Simulation summary

According to PBE0-D3(BJ)/SMD//B3LYP-D4, the aqueous cleavage of the Si-O bond of Si(OSiH3)(OH)F-OSiH3 (a cluster model of SiO2) by HF2⁻ (3 further explicit waters, etchant at 1 mol/L, associative path) (remark: this method missed its lab check) has a largest free energy barrier at 25 °C measured from the reactants or any preceding minimum of 50.1 kJ mol⁻¹ and a lg(k/s⁻¹) per bond from Eyring theory at 25 °C and c(etchant) = 1 mol/L of 4.0.

According to scalar-relativistic ωB97M-V, an isolated neutral Mn–Cs atom pair (lowest-energy electronic solution found, vs. two non-interacting atoms) (remark: not checked against measurements) has a V(r = 0.3 Å) of 8506.4 eV, a V(r = 0.35 Å) of 5753.6 eV, a V(r = 0.4 Å) of 4042.8 eV, a V(r = 0.45 Å) of 2901.2 eV, a V(r = 0.5 Å) of 2080.9 eV and a V(r = 0.6 Å) of 1122.7 eV.

According to rev-vdW-DF2, the reaction O2* → 2 O* on Rh(111) precovered with 1.3 (Cp) per nm² (1.57 nm² cell) (remark: not checked against measurements) has an energy change of the surface reaction, each species adsorbed on its own of -2.60 eV.

At the CCSD(T)//ωB97X-D3(BJ) level, the homogeneous gas-phase protolytic reaction between NbBr5 and HCOOH producing Nb(HCOO)Br4 and HBr (remark: the same calculation in ωB97M-V missed its lab check on transition metals' reaction enthalpies) shows a ΔHr(T = 298 K) of -16.0 kJ mol⁻¹.

According to PBE0-D3(BJ), gaseous BiBr2 has an electric dipole moment of 3.13 D, a HOMO eigenvalue of -6.17 eV, a theoretical HOMO-LUMO energy gap of 2.78 eV, a ZPVE of 3.1 kJ mol⁻¹, a S°(298 K) of 339 J/(mol K) and a harmonic wavenumber of the most intense infrared absorption of 221 cm⁻¹.

At the scalar-relativistic r2SCAN level, an isolated neutral Al–Br atom pair (lowest electronic state found, unrestricted calculation) shows an expectation value of the S² operator with the atoms 0.5 Å apart of 1.00, an expectation value of the S² operator with the atoms 0.6 Å apart of 2.00, an expectation value of the S² operator with the atoms 0.7 Å apart of 0.00, an expectation value of the S² operator with the atoms 0.8 Å apart of 0.00, an expectation value of the S² operator with the atoms 0.9 Å apart of 0.00 and an expectation value of the S² operator with the atoms 1 Å apart of 0.00.

At the r2SCAN molecular dynamics level, the recoil ejection of O from the surface of rearranged form of bare monoclinic HfO2(001) (O recoil perpendicular to and away from the surface, outermost site, 2 O–Hf surface bonds, cell area 1.06 nm², 0 K) (remark: not checked against measurements; from the kinematics of one elastic head-on hit from behind, so not a sputtering threshold) shows an E_min for He ions to deliver the threshold recoil of 15.9 eV, an E_min for Ne ions to deliver the threshold recoil of 10.3 eV, an E_min for Ar ions to deliver the threshold recoil of 12.4 eV, an E_min for Kr ions to deliver the threshold recoil of 18.9 eV, an E_min for Xe ions to deliver the threshold recoil of 26.2 eV and an electron beam energy at the knock-on threshold of 69.3 keV.

According to r2SCAN meta-GGA, an O atom (bonded to 2 In and 1 Ga; 2.90 Å from the defect) at an O vacancy (charge 0; the missing O was bonded to 4 In; nearest metals In at 1.9 Å, In at 2.1 Å, In at 2.2 Å, Ga at 3.3 Å and In at 3.6 Å) in amorphous ternary oxide containing indium and gallium in a mole ratio of 1 to 2 (remark: such values missed their lab check; a learned potential made the glass) has a ¹⁷O C_Q of 5.02 MHz and a η (EFG) of 0.30.

According to binary-encounter-Bethe (BEB) theory on Hartree-Fock orbitals with an ωB97M-V threshold, gaseous MoF3Cl3 (name: trichlorotrifluoromolybdenum) (remark: not checked against measurements; Hartree-Fock's electronic state may differ from DFT's) has a maximum total EI cross section of 14.1 Å² and an electron impact energy at maximum σ_ion of 90 eV.

According to ωB97X-D3(BJ), gaseous TeO2Cl (name: chlorodioxotellurium) has a maximum Hirshfeld spin population on a single O atom of 0.86 and a Hirshfeld spin population on the Cl atom of 0.02.

According to HSE06 on r2SCAN geometries, an O atom (bonded to 1 In, 1 Ga and 2 Zn; 3.51 Å from the defect) at interstitial H (charge -1; as H on metal; nearest metals Ga at 1.6 Å, Ga at 2.4 Å, Zn at 2.4 Å, Zn at 2.9 Å and In at 3.2 Å) in amorphous oxide with a metal composition of In:Ga:Zn = 5:1:6 (remark: such values missed their lab check; a learned potential made the glass; usually not the lowest form at this charge) has a ¹⁷O C_Q of 1.70 MHz.

According to r2SCAN+rVV10, one Ti atom on free-standing monolayer 1T-PtSe2 with one Pt vacancy (where it lands from above) (remark: the atom pulls one of the sheet's from its place) has a net atomic charge of Ti from Bader analysis of 1.73 e, a Hirshfeld spin moment of Ti of 0.00 Bohr magnetons, a total magnetization of 0 Bohr magnetons and a shortest Ti–Se interatomic distance of 2.48 Å.

At the r2SCAN+rVV10//PBE0-D3(BJ) level, the gas-phase reaction RuF5 → RuF4 + F (remark: not checked against measurements) shows a ΔHr(T = 298 K) of 302.5 kJ mol⁻¹.

According to transition-state theory on r2SCAN+rVV10, the etch step *MoOCl3 + *Cl → MoOCl4(g) (the Mo is an adatom, and takes Cl from the terrace) on Mo(110) with 5.4×10¹⁴ cm⁻² Cl adsorbed on the terrace (1.12 nm² surface cell) (remark: not checked against measurements; the products lie above the transition state; the saddle may be that of another motion) has a log10 of the barrier-crossing rate constant in s⁻¹ at 25 °C of -2.6, a log10 of the barrier-crossing rate constant in s⁻¹ at 250 °C of 3.9 and a log10 of the barrier-crossing rate constant in s⁻¹ at 600 °C of 7.3.

At the DFT-LDA level, polar orthorhombic (Pca21) ZrO2 with Nb on 12.5% of the cation sites and N on 6.25% of the anion sites (fully relaxed, one Zr28Nb4O60N4 SQS, uniform shift-across (SA) switching path through Pbcm, O passing through the cation planes) (remark: the same calculation in r2SCAN+rVV10 missed its lab check; real films switch at far lower fields) shows an ideal coercive field from the steepest point of the switching energy profile, forward of 14.1 MV/cm and an intrinsic Ec from the steepest slope of the path (backward) of 14.5 MV/cm.

At the HSE06 hybrid DFT level, Sn2Au7Rb4 [#166] (r2SCAN-optimized geometry) shows an areal ballistic conductance for transport normal to the (0001) plane of 0.199 ×10¹⁵ S/m², an areal ballistic conductance for transport normal to the (10-10) plane of 0.137 ×10¹⁵ S/m², an areal ballistic conductance for transport normal to the (11-20) plane of 0.135 ×10¹⁵ S/m² and an areal ballistic conductance for transport normal to the (10-11) plane of 0.139 ×10¹⁵ S/m².

At the ωB97M-V//r2SCAN+rVV10 with a CCSD(T) cluster correction level, the reaction PH3(g) + H* → PH2* + H2(g) (exchange with a surface group; the two bonds swap partners) at a surface Si atom on H-covered Si(110) (1.25 nm² surface cell) (remark: not checked against measurements) shows an activation barrier from the adsorbed state of 2.58 eV, a relative energy of the transition state (zero = separated reactants) of 2.41 eV, a reverse activation barrier measured from the adsorbed final state of 2.59 eV and an overall activation energy, largest rise from any state to a later one, with desorption included of 2.58 eV.

According to r2SCAN on r2SCAN+rVV10 geometries, the adsorbed product of the step Pt(MeCp)Me3 → C9H15Pt* + H* (Pt(MeCp)Me3 dissociates at a C-H bond of the ring's methyl) on adsorbate-free Ru(0001) (adsorbed at an areal density of 0.99/nm²) (remark: the product may have lower forms) has a WF after adsorption of 3.50 eV.

At the optB88-vdW//rev-vdW-DF2 level, CH3I adsorbate on the aluminum-terminated (001) face of θ-CuAl2 (remark: the same calculation in rev-vdW-DF2 missed its lab check on binding energies) shows an adsorption free energy in the harmonic approximation at 200 °C and 10 Pa of 0.52 eV, an adsorption free energy in the harmonic approximation at 300 °C and 10 Pa of 0.73 eV and an adsorption free energy in the harmonic approximation at 400 °C and 10 Pa of 0.93 eV.

According to HSE06-D3//r2SCAN+rVV10, AlMe3 adsorbed on GaAs(100)-(2×2), ending in As dimers with one H each (coverage 0.78 per nm², intact) (remark: not checked against measurements) has an adsorption energy referenced to half a gas-phase Al2Me6 dimer of -0.57 eV.

At the r2SCAN meta-GGA level, an In atom (bonded to 6 O; to 7 O without the defect; 3.04 Å from the defect) at interstitial H (charge -1; as H on metal; nearest metals In at 2.0 Å, In at 2.0 Å, In at 2.8 Å, In at 2.9 Å and In at 3.0 Å) in amorphous In-Ga-Zn oxide (In:Ga:Zn = 3:1:1) (remark: such values missed their lab check, which had only other elements; a learned potential made the glass; usually not the lowest form at this charge; includes a lasting rearrangement of the glass) shows a ¹¹⁵In quadrupolar coupling constant C_Q of 144 MHz and a η (EFG) of 0.86.

According to HSE06 hybrid DFT, Be on Si's site in alpha-quartz SiO2 [P3221] (in its lowest form at each charge) (remark: the supercell may bias an open shell's anisotropy; not checked against measurements) has a change in formation energy per unit tensile biaxial strain in the (001) plane for charge state -1 with the Fermi level at the valence band maximum of -46 meV/%, a rate of change of the formation energy with uniaxial-stress tensile strain along [100], q = -1, Fermi energy at the valence band edge, lowest value over orientations of -38 meV/% and a maximum strain derivative of the defect formation energy over orientations, uniaxial tension along [100], charge state -1, Fermi level at the VBM of -1 meV/%.

According to HSE06 hybrid DFT, F_O in amorphous In-Ga oxide (In:Ga = 1:1) (at an O site with original bond lengths of 1.84 and 1.85 Å (Ga–O) and 2.18 Å (In–O), EF at the CBM, relative to ½F2 and ½O2) (remark: a learned potential made the glass; not checked against measurements; one site in one model) has a charged-state formation energy (q = +1) of -0.27 eV and a charged-state formation energy (q = -1) of 1.55 eV.

According to DD-RSH-CAM, barium replacing zinc (Ba_Zn) in GaInZnO4 [#160] (remark: the host's gap may be too wide) has a (0/+1) CTL above the VBM of 1.41 eV and a (0/+1) CTL below the CBM of 3.06 eV.